First-principles data

compound & space group & system & functional & result \\
\hline
Hf4SO7 & P1 & +2% uniaxial strain along [010], other dimensions held & SevenNet-l3i5 (machine-learned potential) & strain-induced change in total energy 3.740 meV/atom; σ (uniaxial, tension positive) 4.823 GPa \\
Ga$_2$AlN$_3$ & #156 & uniaxially strained by -3% along [11-20], zero transverse strain & PET-OMat-S (machine-learned potential) & strain-induced change in total energy 11.24 meV/atom; σ (uniaxial, tension positive) -10.88 GPa \\
AgAu$_2$Sn & #25 & uniaxial strain ε = +1.2% along [010] & PET-OMat-S (machine-learned potential) & strain-induced change in total energy 0.643 meV/atom; σ (uniaxial, tension positive) 0.776 GPa \\
TiMo$_3$Co$_8$ & #115 & (001) in-plane biaxial strain of +1% & PET-OMat-S (machine-learned potential) & strain-induced change in total energy 2.719 meV/atom; average of the two in-plane principal stresses (tension taken as positive) 3.552 GPa \\
ordered Al$_{0.75}$Ga$_{0.25}$As & #215 & (111) in-plane biaxial strain of -2.25% & PBE+D3(BJ) & strain-induced change in total energy 12.32 meV/atom; average of the two in-plane principal stresses (tension taken as positive) -3.927 GPa \\
ordered Sn$_{0.5}$Ge$_{0.125}$Si$_{0.375}$ & #25 & +2.4% (010) biaxial strain, out-of-plane dimension fixed & rSCAN & strain-induced change in total energy 13.87 meV/atom; average of the two in-plane principal stresses (tension taken as positive) 3.180 GPa \\
PbSnCl4 & - & sheet, +2% uniaxial strain along a shortest lattice vector & PBE & strain-induced change in total energy 0.950 meV/atom; uniaxial membrane stress (negative in compression) 0.316 N/m \\
ZnN$_2$O$_6$ & #205 & (110) in-plane biaxial strain of -3% & SevenNet-0 (machine-learned potential) & strain-induced change in total energy 4.328 meV/atom; average of the two in-plane principal stresses (tension taken as positive) -1.853 GPa \\
LuGaO$_3$ & #156 & (0001) in-plane biaxial strain of -3.6% & MACE-MPA-0+D3(BJ) (machine-learned potential) & strain-induced change in total energy 35.52 meV/atom; average of the two in-plane principal stresses (tension taken as positive) -13.74 GPa \\
Ta3SnS6 & P63/mcm & -1.6% biaxial strain in the (11-20) plane & MACE-MPA-0 (machine-learned potential) & strain-induced change in total energy 4.390 meV/atom; average of the two in-plane principal stresses (tension taken as positive) -2.080 GPa \\
In$_2$Ga$_3$AlN$_6$ & #8 & +3% (001) biaxial strain, out-of-plane dimension fixed & SevenNet-l3i5 (machine-learned potential) & strain-induced change in total energy 24.25 meV/atom; average of the two in-plane principal stresses (tension taken as positive) 9.461 GPa \\
MoCrC$_2$ & #194 & (0001) in-plane biaxial strain of +1% & PBEsol & strain-induced change in total energy 3.825 meV/atom; average of the two in-plane principal stresses (tension taken as positive) 6.734 GPa \\
KNaCl2 & P-3m1 & +1.5% biaxial strain in the (0001) plane & PET-OMat-S (machine-learned potential) & strain-induced change in total energy 1.529 meV/atom; average of the two in-plane principal stresses (tension taken as positive) 0.575 GPa \\
Si$_7$Ge$_4$Sn$_3$ & #8 & (010) in-plane biaxial strain of +1.2% & optB88-vdW & strain-induced change in total energy 3.140 meV/atom; average of the two in-plane principal stresses (tension taken as positive) 1.677 GPa \\
SnNCl & #156 & uniaxial strain ε = -1% along [1-100] & PBE+D3 & strain-induced change in total energy 0.763 meV/atom; σ (uniaxial, tension positive) -1.212 GPa \\
ordered Cd$_{0.25}$Zn$_{0.75}$O & #156 & uniaxial strain ε = +4.5% along [0001] & PET-OMAD-S+D3(BJ) (machine-learned potential) & strain-induced change in total energy 11.34 meV/atom; σ (uniaxial, tension positive) 6.915 GPa \\
orthorhombic MgGeN2 & Pna21 & -2% biaxial strain in the (001) plane & PBE+D3(BJ) & strain-induced change in total energy 9.950 meV/atom; average of the two in-plane principal stresses (tension taken as positive) -6.805 GPa \\
ZrCl & - & sheet, in-plane ε$_{xx}$ = ε$_{yy}$ = +1.6% & LDA & strain-induced change in total energy 5.185 meV/atom; avg. in-plane σ$_{2D}$ (tension > 0) 2.066 N/m \\
KBiHf$_2$O$_6$ & #38 & +1.5% (100) biaxial strain, out-of-plane dimension fixed & PET-OMat-S (machine-learned potential) & strain-induced change in total energy 5.840 meV/atom; average of the two in-plane principal stresses (tension taken as positive) 4.106 GPa \\
ZrSi3O8 & P3 & +0.8% uniaxial strain along [0001] & r2SCAN & strain-induced change in total energy 0.442 meV/atom; σ (uniaxial, tension positive) 1.164 GPa \\
SrPbTi$_2$O$_6$ & #123 & +2.25% (001) biaxial strain, out-of-plane dimension fixed & PET-MAD-S 1.6 (machine-learned potential) & strain-induced change in total energy 15.17 meV/atom; average of the two in-plane principal stresses (tension taken as positive) 8.477 GPa \\
MgCd4ZnS6 & P3m1 & -1.2% biaxial strain in the (10-10) plane & PET-MAD-S 1.6 (machine-learned potential) & strain-induced change in total energy 1.714 meV/atom; average of the two in-plane principal stresses (tension taken as positive) -0.979 GPa \\
ordered Mg$_{0.5}$Zn$_{0.5}$O & #156 & uniaxial strain ε = -1% along [0001] & SevenNet-l3i5 (machine-learned potential) & strain-induced change in total energy 0.417 meV/atom; σ (uniaxial, tension positive) -1.064 GPa \\
ZrNb5N6 & R32 & +4.5% biaxial strain in the (10-10) plane, other dimensions held & PET-MAD-S 1.6 (machine-learned potential) & strain-induced change in total energy 82.24 meV/atom; average of the two in-plane principal stresses (tension taken as positive) 26.12 GPa \\